gas-phase dissociative ionization e⁻ + Sb(NEtMe)2(OH) → Sb(NEtMe)(OH) + NEtMe⁺ (rearranged) + 2 e⁻ by B2GP-PLYP-D3(BJ)//ωB97X-D3(BJ) (remark: not checked against measurements) → thermodynamic energy threshold E_thr at 0 K 7.61 eV
gas-phase dissociative electron attachment e⁻ + CoCp(PMe3) → Co(PMe3)⁻ (as loosely held pieces) + Cp by r²SCAN-D4//ωB97X-D3(BJ) (remark: not checked against measurements; another form is lower in this method) → thermodynamic energy threshold E_thr at 0 K 3.96 eV
gas-phase dissociative electron attachment e⁻ + Ti(GeH3)(NMe2)3 → Ti(NMe2)3 + GeH3⁻ by r²SCAN-D4//ωB97X-D3(BJ) (remark: not checked against measurements) → thermodynamic energy threshold E_thr at 0 K 0.97 eV
gas-phase ion-pair formation e⁻ + Pt(MeCp)Me → PtMe⁻ + MeCp⁺ + e⁻ by CCSD(T)//ωB97X-D3(BJ) (remark: not checked against measurements; a ground state's spin is unsure) → thermodynamic energy threshold E_thr at 0 K 9.08 eV
gas-phase dissociative electron attachment e⁻ + BMe2(NC4H8) → BMe2 + NC4H8⁻, ligand: pyrrolidino by B2GP-PLYP-D3(BJ)//ωB97X-D3(BJ) (remark: not checked against measurements) → thermodynamic energy threshold E_thr at 0 K 4.75 eV
Cl⁺ + MoCl4(thf) + 2 e⁻ channel of gas-phase electron-impact ionization of MoCl5(thf), thf: tetrahydrofuran by ωB97M-V//ωB97X-D3(BJ) (remark: not checked against measurements) → thermodynamic energy threshold E_thr at 0 K 14.59 eV
the gas-phase dissociative electron attachment e⁻ + Nb(iPr)F4 → NbF4⁻ + iPr by B2GP-PLYP-D3(BJ)//ωB97X-D3(BJ) (remark: not checked against measurements) → thermodynamic energy threshold E_thr at 0 K 0.58 eV
the gas-phase dissociative electron attachment e⁻ + TeH(hmds) → Te(hmds) + H⁻, hmds: bis(trimethylsilyl)amido by PBE0-D3(BJ)//ωB97X-D3(BJ) (remark: not checked against measurements) → thermodynamic energy threshold E_thr at 0 K 1.90 eV
gas-phase ion-pair formation e⁻ + CrO2Et2 → CrO2Et⁻ (rearranged) + C2H5⁺ + e⁻ by ωB97M-V//ωB97X-D3(BJ) (remark: not checked against measurements; unsure, as CCSD(T) disagrees; the double hybrid and the other functionals disagree) → thermodynamic energy threshold E_thr at 0 K 7.25 eV
gas-phase dissociative ionization e⁻ + Hf(CF3)(NMe2)3 → Hf(NMe2)3⁺ + CF3 + 2 e⁻ by ωB97M-V//ωB97X-D3(BJ) (remark: not checked against measurements) → thermodynamic energy threshold E_thr at 0 K 9.14 eV
dissociative electron ionisation of an isolated WCl5(NiPr2) molecule giving neutral WCl4(NiPr2), Cl⁺ and 2 outgoing electrons by ωB97M-V//ωB97X-D3(BJ) (remark: not checked against measurements) → thermodynamic energy threshold E_thr at 0 K 14.62 eV
gas-phase ion-pair formation e⁻ + MoCpF2 → MoF2⁺ + Cp⁻ + e⁻ by CCSD(T)//ωB97X-D3(BJ) (remark: not checked against measurements; a ground state's spin is unsure) → thermodynamic energy threshold E_thr at 0 K 10.70 eV
gas-phase dissociative electron attachment e⁻ + Y(NH2)(OEt)2 → Y(OEt)2 + NH2⁻ by PBE0-D3(BJ)//ωB97X-D3(BJ) (remark: not checked against measurements) → thermodynamic energy threshold E_thr at 0 K 3.31 eV
Sc(tBu)Cl2 + e⁻ → ScCl2⁻ + •C(CH3)3 (DEA, gas phase) by r²SCAN-D4//ωB97X-D3(BJ) (remark: not checked against measurements) → thermodynamic energy threshold E_thr at 0 K 1.09 eV
the gas-phase dissociative ionization e⁻ + NbPhF4 → NbPhF3⁺ + F + 2 e⁻ by r²SCAN-D4//ωB97X-D3(BJ) (remark: not checked against measurements) → thermodynamic energy threshold E_thr at 0 K 12.40 eV
gas-phase ion-pair formation e⁻ + FeCpEt(CO)2 → FeEt(CO)2⁺ + Cp⁻ + e⁻ by r²SCAN-D4//ωB97X-D3(BJ) (remark: not checked against measurements) → thermodynamic energy threshold E_thr at 0 K 9.08 eV
gas-phase ion-pair formation e⁻ + SnCl2(NEtMe) → SnCl2⁻ + NEtMe⁺ (rearranged) + e⁻ by CCSD(T)//ωB97X-D3(BJ) (remark: not checked against measurements) → thermodynamic energy threshold E_thr at 0 K 4.71 eV
the gas-phase ion-pair formation e⁻ + P(NEt2)2(OH) → P(NEt2)2⁺ + OH⁻ + e⁻ by ωB97M-V//ωB97X-D3(BJ) (remark: not checked against measurements) → thermodynamic energy threshold E_thr at 0 K 7.67 eV
gas-phase DEA reaction YCl2(NiPr2) + e⁻ → YCl(NiPr2) + Cl⁻ by r²SCAN-D4//ωB97X-D3(BJ) (remark: not checked against measurements) → thermodynamic energy threshold E_thr at 0 K 1.85 eV
the gas-phase dissociative ionization e⁻ + MnCp(C2Me2)(CO) → Mn(C2Me2)(CO)⁺ + Cp + 2 e⁻, C2Me2: 2-butyne by r²SCAN-D4//ωB97X-D3(BJ) (remark: not checked against measurements; a ground state's spin is unsure) → thermodynamic energy threshold E_thr at 0 K 9.43 eV
gas-phase dissociative ionization e⁻ + AsMe2(NiPr2) → AsMe2⁺ + NiPr2 + 2 e⁻ by r²SCAN-D4//ωB97X-D3(BJ) (remark: not checked against measurements) → thermodynamic energy threshold E_thr at 0 K 10.01 eV
gas-phase dissociative electron attachment e⁻ + WCl5(NMe3) → WCl4(NMe3)⁻ + Cl by PBE0-D3(BJ)//ωB97X-D3(BJ) (remark: not checked against measurements) → thermodynamic energy threshold E_thr at 0 K 0.69 eV
gas-phase dissociative electron attachment e⁻ + SnCl3(hfac) → SnCl3⁻ + hfac, hfac: hexafluoroacetylacetonato by PBE0-D3(BJ)//ωB97X-D3(BJ) (remark: not checked against measurements) → thermodynamic energy threshold E_thr at 0 K -1.07 eV
process e⁻ + SiH(NiPr2) → SiH + NiPr2⁻ (dissociative attachment, gas phase) by CCSD(T)//ωB97X-D3(BJ) (remark: not checked against measurements) → thermodynamic energy threshold E_thr at 0 K 3.24 eV